Calculations on Hf0.5Zr0.5O2 (polar orthorhombic Pca2₁) doped with Sr on 3.12% of the cation sublattice and charge-balanced by vacancies on 1.56% of O sites (Zr16Hf15SrO63 SQS (one configuration), (001) film, in-plane strain -3% biaxial, single domain, long axis labelled 1, polarization axis labelled 3 with its sense taken from the fluorite parent) with DFT (LDA) (remark: not checked against measurements; functionals disagree widely) yield a d33,eff of a clamped film along the film normal of -2.24 pm/V.
Calculations on B-doped wurtzite Al0.75Sc0.25N with B on 8.33% of cation sites ((0001) film, biaxial strain ε = -2%, one Al32Sc12B4N48 quasirandom cell, no domain walls) with DFT (LDA) (remark: the same calculation in r2SCAN+rVV10 missed its lab check) yield a d33,eff of a clamped film along the film normal of 7.13 pm/V.
Calculations on Ga-doped wurtzite Al0.67Sc0.33N with Ga on 16.7% of cation sites ((0001) film, biaxial strain ε = -3%, one Al24Sc16Ga8N48 quasirandom cell, no domain walls) with r2SCAN+rVV10 (remark: this method missed its lab check) yield a d33,eff of a clamped film along the film normal of 4.38 pm/V.
With DFT-r2SCAN, we obtain for polar orthorhombic (Pca21) HfO2 with Ti on 6.25% of the cation sites (Hf30Ti2O64 SQS (one configuration), (001) film, in-plane strain +1% biaxial, single domain, long axis labelled 1, polarization axis labelled 3 with its sense taken from the fluorite parent) (remark: not checked against measurements) a d33,eff of a clamped film along the film normal of -5.19 pm/V.
With r2SCAN+rVV10, we obtain for wurtzite AlN co-doped with Ca (16.7% of cation sites) and Ti (16.7% of cation sites) ((0001) film, biaxial strain ε = 0%, one Al32Ca8Ti8N48 quasirandom cell, no domain walls) (remark: this method missed its lab check) a d33,eff of a clamped film along the film normal of 6.12 pm/V.
With DFT-PBEsol, we obtain for wurtzite AlN co-doped with Mg (8.33% of cation sites) and Hf (8.33% of cation sites) ((0001) film, biaxial strain ε = -2%, one Al40Mg4Hf4N48 quasirandom cell, no domain walls) (remark: the same calculation in r2SCAN+rVV10 missed its lab check) a d33,eff of a clamped film along the film normal of 4.65 pm/V.
With DFT (LDA), we obtain for HfO2 (polar orthorhombic Pca2₁) doped with Sr on 3.12% of the cation sublattice and charge-balanced by vacancies on 1.56% of O sites (Hf31SrO63 SQS (one configuration), (001) film, in-plane strain -2% biaxial, single domain, long axis labelled 1, polarization axis labelled 3 with its sense taken from the fluorite parent) (remark: not checked against measurements) a d33,eff of a clamped film along the film normal of -2.44 pm/V.
With DFT-PBEsol, we obtain for HfO2 (polar orthorhombic Pca2₁) doped with Sr on 6.25% of the cation sublattice and charge-balanced by vacancies on 3.12% of O sites (Hf30Sr2O62 SQS (one configuration), (001) film, in-plane strain -2% biaxial, single domain, long axis labelled 1, polarization axis labelled 3 with its sense taken from the fluorite parent) (remark: not checked against measurements) a d33,eff of a clamped film along the film normal of -2.35 pm/V.
Calculations on polar orthorhombic (space group No. 29) ZrO2 co-substituted with La (6.25% of cation sites) and Ge (3.12% of cation sites) plus compensating O-site vacancies (1.56% of O sites) (zero stress, single Zr29La2GeO63 SQS, single domain, axis 1 ∥ long axis, axis 3 ∥ P (fluorite reference)) with DFT (LDA) (remark: not checked against measurements) yield a piezoelectric strain coefficient d33,f of a laterally clamped film, along c of -3.45 pm/V.
With DFT-PBEsol, we obtain for polar Pca2₁ orthorhombic ZrO2 ((001) layer strained biaxially by -1%, no domain walls, long axis as 1 and polarization direction as 3, fluorite taken as the nonpolar reference) (remark: not checked against measurements) a d33,eff of a clamped film along the film normal of -3.27 pm/V.
With DFT-r2SCAN, we obtain for ZrO2 (polar orthorhombic Pca2₁) doped with Be on 3.12% of the cation sublattice and charge-balanced by vacancies on 1.56% of O sites (Zr31BeO63 SQS (one configuration), (001) film, in-plane strain -2% biaxial, single domain, long axis labelled 1, polarization axis labelled 3 with its sense taken from the fluorite parent) (remark: not checked against measurements; functionals disagree widely) a d33,eff of a clamped film along the film normal of -4.36 pm/V.
Calculations on polar orthorhombic (Pca21) ZrO2 with Ce on 12.5% of the cation sites (Zr28Ce4O64 SQS (one configuration), (001) film, in-plane strain -2% biaxial, single domain, long axis labelled 1, polarization axis labelled 3 with its sense taken from the fluorite parent) with DFT-r2SCAN (remark: not checked against measurements) yield a d33,eff of a clamped film along the film normal of -2.00 pm/V.
With DFT-PBEsol, we obtain for polar orthorhombic (Pca21) Hf0.5Zr0.5O2 with Ce on 6.25% of the cation sites ((001) film at +1% biaxial strain, one quasi-random Hf15Zr15Ce2O64 cell, single domain, axis 1 the long one and 3 along the polarization as counted from fluorite) (remark: not checked against measurements) a d33,eff of a clamped film along the film normal of -5.20 pm/V.
Calculations on Ga-doped wurtzite Al0.75Sc0.25N with Ga on 8.33% of cation sites ((0001) film, biaxial strain ε = -3%, one Al32Sc12Ga4N48 quasirandom cell, no domain walls) with DFT-r2SCAN (remark: the same calculation in r2SCAN+rVV10 missed its lab check) yield a d33,eff of a clamped film along the film normal of 3.66 pm/V.
Calculations on HfO2 (polar orthorhombic Pca2₁) doped with Al on 6.25% of the cation sublattice and charge-balanced by vacancies on 1.56% of O sites (Hf30Al2O63 SQS (one configuration), (001) film, in-plane strain +1% biaxial, single domain, long axis labelled 1, polarization axis labelled 3 with its sense taken from the fluorite parent) with r2SCAN+rVV10 (remark: not checked against measurements) yield a d33,eff of a clamped film along the film normal of -3.87 pm/V.
With DFT-PBEsol, we obtain for Hf0.5Zr0.5O2 (polar orthorhombic Pca2₁) doped with Sc on 6.25% of the cation sublattice and charge-balanced by vacancies on 1.56% of O sites (Hf15Zr15Sc2O63 SQS (one configuration), (001) film, in-plane strain 0% biaxial, single domain, long axis labelled 1, polarization axis labelled 3 with its sense taken from the fluorite parent) (remark: not checked against measurements) a d33,eff of a clamped film along the film normal of -3.34 pm/V.